First-principles data

compound & symmetry & case & functional & frequency below which heat is carried in 100 nm grains (50%) [cm-1] & frequency below which heat is carried in 100 nm grains (90%) [cm-1] \\
\hline
SrMgCr(PO4)2 & P-1 & at 600 K & r2SCAN+U & 63 & 380 \\
GdPtSb & F-43m & at 600 K & r²SCAN & 58 & 143 \\